Relaxed structures from a DFT study of the reaction C4H10N* + H2 → BuNH2 + H* at a full inhibitor layer of butylamine (bound by BuNH2 → C4H10N* + ½ H2; 5.9 per nm²) on bare Mo(110)

They can include metastable forms and reference structures, such as a clean host or a free molecule. Learned potentials proposed many of the starting structures, and made any amorphous part.

A slab (C36H90Mo88N9), relaxed in r2SCAN+rVV10 with the first 44 atoms held:
223
Lattice="12.9631 0 0 -6.1003 11.8623 0 0 0 30" pbc="T T F"
Mo 6.482 0 6
Mo 9.15 0.539 6
Mo 11.819 1.078 6
Mo 1.525 1.618 6
Mo 4.194 2.157 6
Mo 6.863 2.696 6
Mo 9.532 3.235 6
Mo -0.762 3.774 6
Mo 1.906 4.314 6
Mo 4.575 4.853 6
Mo 7.244 5.392 6
Mo -3.05 5.931 6
Mo -0.381 6.47 6
Mo 2.288 7.01 6
Mo 4.957 7.549 6
Mo 7.625 8.088 6
Mo -2.669 8.627 6
Mo 0 9.166 6
Mo 2.669 9.706 6
Mo 5.338 10.245 6
Mo -4.957 10.784 6
Mo -2.288 11.323 6
Mo 0 0 8.223
Mo 2.669 0.539 8.223
Mo 5.338 1.078 8.223
Mo 8.007 1.618 8.223
Mo 10.676 2.157 8.223
Mo 0.381 2.696 8.223
Mo 3.05 3.235 8.223
Mo 5.719 3.774 8.223
Mo 8.388 4.314 8.223
Mo -1.906 4.853 8.223
Mo 0.763 5.392 8.223
Mo 3.431 5.931 8.223
Mo 6.1 6.47 8.223
Mo 8.769 7.01 8.223
Mo -1.525 7.549 8.223
Mo 1.144 8.088 8.223
Mo 3.813 8.627 8.223
Mo 6.482 9.166 8.223
Mo -3.813 9.706 8.223
Mo -1.144 10.245 8.223
Mo 1.525 10.784 8.223
Mo 4.194 11.323 8.223
Mo 9.149 0.542 10.424
Mo 4.186 2.161 10.43
Mo 7.253 5.411 10.443
Mo 0.002 9.166 10.423
Mo -4.954 10.782 10.422
Mo 6.488 0.007 10.463
Mo 11.813 1.078 10.462
Mo 1.528 1.617 10.463
Mo 6.856 2.703 10.468
Mo 9.538 3.246 10.474
Mo -0.755 3.798 10.459
Mo 1.908 4.311 10.453
Mo 4.583 4.86 10.479
Mo 9.902 5.911 10.453
Mo -0.389 6.459 10.473
Mo 2.289 7 10.465
Mo 4.942 7.532 10.465
Mo 7.616 8.073 10.477
Mo -2.663 8.62 10.464
Mo 2.666 9.708 10.461
Mo 5.352 10.245 10.458
Mo -2.29 11.319 10.466
Mo 2.682 0.526 12.507
Mo 10.701 2.153 12.509
Mo 5.747 3.771 12.533
Mo -1.537 7.53 12.51
Mo 6.482 9.151 12.515
Mo 1.527 10.778 12.507
Mo 5.371 1.054 12.64
Mo 0.429 2.625 12.598
Mo 8.428 4.249 12.621
Mo 3.426 5.846 12.638
Mo 8.754 7.055 12.638
Mo 3.787 8.702 12.6
Mo -1.153 10.262 12.64
Mo 7.984 1.6 12.672
Mo 3.039 3.24 12.69
Mo 0.764 5.464 12.652
Mo 1.17 8.083 12.658
Mo -3.773 9.699 12.661
Mo 4.234 11.314 12.651
Mo 6.839 11.847 12.658
Mo -1.895 4.851 12.808
Mo 6.099 6.452 12.812
N 1.765 2.523 14.348
N 6.675 1.156 14.386
N 9.696 4.045 14.388
N -0.489 5.408 14.428
N 4.618 6.173 14.435
N 7.523 6.97 14.411
N 2.465 8.482 14.354
N -2.457 9.953 14.383
N 5.525 11.511 14.389
H 1.802 1.523 14.579
H 9.735 3.034 14.578
H 6.716 0.196 14.73
H 2.53 7.572 14.813
H -2.376 9.031 14.81
H 5.58 10.57 14.778
H 7.591 6.096 14.923
H 4.527 7.085 14.882
H -0.419 7.466 14.859
H 7.521 9.015 14.899
H 2.484 10.496 14.948
H 4.647 4.165 14.959
H -0.409 4.547 14.96
H 3.7 0.068 15.073
H 11.679 1.591 15.168
H 6.783 3.046 15.275
C -0.602 6.509 15.394
C 7.345 8.039 15.397
C 2.306 9.5 15.397
C 11.483 0.568 15.522
H 1.718 4.275 15.464
C 4.508 5.136 15.466
C -2.588 10.922 15.477
C 6.553 2.013 15.57
C 1.575 3.205 15.631
H 9.646 5.75 15.568
C 9.485 4.677 15.691
H -1.621 6.573 15.802
H 6.308 8.054 15.767
H 1.276 9.502 15.783
H 10.447 0.551 15.896
H 5.513 2.01 15.934
H 3.478 5.119 15.852
H -3.618 10.92 15.867
H 0.534 3.07 15.975
H 8.434 4.55 16.003
H 1.401 6.463 16.201
H -3.638 7.989 16.24
H 4.306 9.375 16.169
H -0.59 10.713 16.229
H 0.503 0.307 16.299
H 8.514 1.615 16.34
H 6.476 5.328 16.348
H 3.534 2.793 16.404
H -1.552 4.177 16.516
C 3.278 9.281 16.548
C 0.368 6.399 16.567
C 8.287 7.906 16.589
C -1.617 10.63 16.61
C 12.431 0.205 16.654
C 7.475 1.55 16.689
C 2.494 2.705 16.735
C 5.438 5.205 16.673
C 10.359 4.13 16.812
H 7.286 0.483 16.87
H 2.315 1.634 16.895
H 3.172 8.241 16.882
H -1.743 9.581 16.909
H 6.196 11.002 16.884
H 10.136 3.066 16.961
H 0.267 5.4 17.008
H 8.186 6.892 16.995
H 5.393 4.224 17.159
H 0.283 8.442 17.248
H 5.217 7.264 17.306
H -4.793 9.924 17.329
H 3.21 11.245 17.419
H 4.474 0.703 17.544
H -0.597 2.08 17.704
C 5.089 6.259 17.718
C 0.129 7.438 17.656
C 8.032 8.907 17.707
C 3.068 10.207 17.735
H 7.488 3.378 17.821
C -1.802 11.522 17.828
C 12.222 1.017 17.922
H 2.43 4.532 17.86
H -2.639 5.958 17.934
C 7.305 2.312 17.995
C 2.291 3.461 18.043
H 4.026 6.166 17.971
H -0.922 7.397 17.966
H 6.983 8.836 18.02
C 10.167 4.889 18.12
H 2.026 10.128 18.068
H 11.179 0.912 18.244
H -2.847 11.467 18.157
H 6.261 2.233 18.321
H 1.25 3.345 18.369
H 9.126 4.792 18.45
H 2.078 7.279 18.596
H -2.973 8.733 18.623
H 5.044 9.964 18.593
H 1.231 0.667 18.75
H 0.163 11.193 18.677
H 9.268 1.878 18.8
H 6.992 6.179 18.756
H 4.27 3.143 18.866
H -0.816 4.527 18.922
C 1.022 7.237 18.873
C -4.026 8.682 18.912
C 3.997 9.893 18.9
C 5.925 6.116 18.983
C -0.885 11.143 18.982
C 0.184 0.591 19.054
C 8.221 1.81 19.102
C 3.225 3.012 19.158
C -1.861 4.425 19.228
H 8.015 0.763 19.339
H 0.843 6.263 19.336
H 3.832 8.878 19.271
H -1.08 10.121 19.32
H 6.864 11.414 19.339
H 3.081 1.956 19.398
H 8.766 7.697 19.355
H 10.935 3.374 19.475
H 5.749 5.147 19.459
H 0.849 8.005 19.63
H 5.695 6.896 19.713
H -4.193 9.432 19.687
H 3.849 10.584 19.733
H -1.014 11.81 19.838
H 0.05 1.211 19.943
H 8.101 2.391 20.019
H 3.061 3.588 20.072
H -1.998 5.009 20.14

A slab (C32H81Mo88N8), relaxed in r2SCAN+rVV10 with the first 44 atoms held:
209
Lattice="12.9631 0 0 -6.1003 11.8623 0 0 0 30" pbc="T T F"
Mo 6.482 0 6
Mo 9.15 0.539 6
Mo 11.819 1.078 6
Mo 1.525 1.618 6
Mo 4.194 2.157 6
Mo 6.863 2.696 6
Mo 9.532 3.235 6
Mo -0.762 3.774 6
Mo 1.906 4.314 6
Mo 4.575 4.853 6
Mo 7.244 5.392 6
Mo -3.05 5.931 6
Mo -0.381 6.47 6
Mo 2.288 7.01 6
Mo 4.957 7.549 6
Mo 7.625 8.088 6
Mo -2.669 8.627 6
Mo 0 9.166 6
Mo 2.669 9.706 6
Mo 5.338 10.245 6
Mo -4.957 10.784 6
Mo -2.288 11.323 6
Mo 0 0 8.223
Mo 2.669 0.539 8.223
Mo 5.338 1.078 8.223
Mo 8.007 1.618 8.223
Mo 10.676 2.157 8.223
Mo 0.381 2.696 8.223
Mo 3.05 3.235 8.223
Mo 5.719 3.774 8.223
Mo 8.388 4.314 8.223
Mo -1.906 4.853 8.223
Mo 0.763 5.392 8.223
Mo 3.431 5.931 8.223
Mo 6.1 6.47 8.223
Mo 8.769 7.01 8.223
Mo -1.525 7.549 8.223
Mo 1.144 8.088 8.223
Mo 3.813 8.627 8.223
Mo 6.482 9.166 8.223
Mo -3.813 9.706 8.223
Mo -1.144 10.245 8.223
Mo 1.525 10.784 8.223
Mo 4.194 11.323 8.223
Mo 9.145 0.535 10.434
Mo 4.188 2.165 10.433
Mo 7.25 5.409 10.443
Mo 9.902 5.905 10.449
Mo 2.271 6.986 10.436
Mo 0.013 9.171 10.43
Mo -4.951 10.785 10.422
Mo 6.489 0.011 10.469
Mo 11.811 1.074 10.466
Mo 1.531 1.618 10.468
Mo 6.853 2.702 10.467
Mo 9.537 3.243 10.473
Mo -0.754 3.797 10.462
Mo 1.912 4.313 10.465
Mo 4.582 4.865 10.483
Mo -0.398 6.444 10.467
Mo 4.932 7.534 10.455
Mo 7.615 8.071 10.474
Mo -2.663 8.621 10.466
Mo 2.679 9.721 10.458
Mo 5.354 10.254 10.458
Mo -2.288 11.322 10.466
Mo 2.692 0.527 12.502
Mo 10.702 2.145 12.513
Mo 5.735 3.781 12.54
Mo -1.58 7.504 12.514
Mo 3.815 8.652 12.523
Mo 6.494 9.156 12.514
Mo 5.379 1.061 12.642
Mo 0.431 2.623 12.606
Mo 8.422 4.249 12.627
Mo 0.747 5.477 12.646
Mo 8.744 7.05 12.641
Mo 1.133 8.104 12.573
Mo 1.572 10.749 12.571
Mo 7.988 1.593 12.676
Mo 3.037 3.259 12.693
Mo 3.403 5.91 12.664
Mo -3.779 9.703 12.657
Mo -1.156 10.251 12.677
Mo 4.225 11.298 12.676
Mo 6.843 11.849 12.664
Mo -1.911 4.837 12.806
Mo 6.087 6.464 12.824
H 0.479 9.68 13.738
N 6.679 1.176 14.386
N 1.755 2.573 14.362
N 9.683 4.084 14.404
N -0.515 5.427 14.405
N 4.595 6.242 14.444
N 7.51 6.981 14.414
N -2.514 9.999 14.393
N 5.531 11.514 14.395
H 1.81 1.578 14.604
H 9.722 3.08 14.615
H 6.742 0.218 14.733
H -0.697 7.504 14.689
H -2.423 9.093 14.849
H 5.573 10.576 14.791
H 7.579 6.109 14.933
H 4.463 7.148 14.893
H 7.493 9.029 14.884
H 3.624 0.14 15.014
H 4.636 4.235 14.97
H -0.401 4.596 14.978
H 11.634 1.6 15.166
H 6.737 3.081 15.252
C -0.601 6.579 15.304
C 7.326 8.057 15.393
C 11.455 0.574 15.524
H 1.696 4.336 15.465
C 4.47 5.203 15.472
H 9.662 5.825 15.532
C -2.651 11.005 15.454
C 6.566 2.041 15.565
C 1.55 3.268 15.636
H 1.518 6.79 15.554
C 9.504 4.757 15.693
H 3.434 5.178 15.836
H 6.29 8.064 15.766
H 10.417 0.53 15.886
H -1.498 6.531 15.936
H -3.677 11.001 15.852
H 5.542 1.993 15.967
H 0.507 3.134 15.974
H 8.461 4.638 16.035
C 0.623 6.765 16.194
H -3.653 8.022 16.225
H -0.642 10.863 16.181
H 0.472 0.327 16.312
H 8.573 1.812 16.298
H 0.434 8.886 16.346
H 3.503 2.855 16.422
H 6.418 5.445 16.385
H -1.509 4.313 16.505
C 8.274 7.945 16.581
C -1.659 10.759 16.579
C 12.4 0.237 16.666
C 7.551 1.647 16.66
C 2.46 2.772 16.749
C 5.377 5.302 16.693
H 7.468 0.564 16.833
C 10.405 4.248 16.811
H 2.275 1.703 16.911
H 0.72 5.891 16.853
H -1.753 9.71 16.887
H 6.157 11.041 16.923
H 10.208 3.183 16.983
H 8.178 6.937 17.003
C 0.544 8.035 17.026
H 5.345 4.327 17.193
H 5.054 7.365 17.271
H 2.669 8.322 17.293
H -4.798 9.974 17.288
H 4.401 0.831 17.516
H -0.361 8.01 17.647
H -0.59 2.133 17.679
C 4.977 6.364 17.71
C 8.027 8.964 17.684
H 7.426 3.461 17.809
C -1.835 11.646 17.801
C 12.191 1.08 17.914
H 2.394 4.602 17.871
H -2.642 6.097 17.902
C 1.766 8.25 17.904
C 7.323 2.382 17.974
H 3.92 6.229 17.963
H 6.98 8.904 18.005
C 2.253 3.53 18.054
C 10.219 5.026 18.11
H 11.14 1.012 18.218
H -2.867 11.559 18.165
H 6.287 2.222 18.295
H 1.212 3.413 18.378
H 9.195 4.886 18.478
H 1.683 9.169 18.488
H 1.903 7.421 18.605
H -2.97 8.792 18.584
H 0.168 11.362 18.571
H 1.175 0.69 18.783
H 9.309 2.147 18.809
H -0.722 4.817 18.848
H 6.878 6.409 18.757
H 4.232 3.215 18.882
C -4.021 8.756 18.884
C -0.865 11.288 18.918
C 5.815 6.291 18.98
C 0.121 0.646 19.069
C 8.271 1.943 19.08
C 3.186 3.082 19.171
C -1.744 4.628 19.187
H 8.185 0.869 19.269
H 8.768 7.783 19.349
H -1.022 10.261 19.261
H 3.043 2.025 19.407
H -1.821 3.565 19.429
H 6.767 11.478 19.363
H 5.689 5.321 19.47
H -4.175 9.524 19.645
H 5.537 7.067 19.696
H 5.124 0.088 19.779
H -0.011 1.282 19.947
H 8.066 2.465 20.017
H 3.019 3.655 20.086
H -1.899 5.193 20.108
